Simulation summary

Within DFT (PBEsol), RhCo<sub>4</sub> (Immm) is found to have a magnetic moment of 1.45 Bohr magnetons per atom. Within DFT (PBEsol), TiNiSi<sub>4</sub> (R-3m) is found to have an E<sub>form</sub> of -0.43 eV/atom. AlGa2As3 (I-4m2) was studied in GFN1-xTB (tight binding), where its Hill shear modulus equals 27.89 GPa, its Young's modulus E in the Hill approximation equals 72.23 GPa, its single-crystal elastic constant C11 equals 100.0 GPa, its single-crystal elastic constant C12 equals 30.37 GPa, its single-crystal elastic constant C13 equals 45.86 GPa and its single-crystal elastic constant C33 equals 83.85 GPa. Cd<sub>2</sub>ZnCl<sub>6</sub> (C2/m) was studied in PBE+D3(BJ), where its a-axis lattice constant equals 6.508 Å, its unit-cell parameter b equals 11.28 Å, its unit-cell parameter c equals 6.213 Å, its mass per unit volume equals 3.906 g/cm3, its average distance from each atom to its closest neighbor equals 2.522 Å and its conventional unit cell angle β equals 110.4 deg.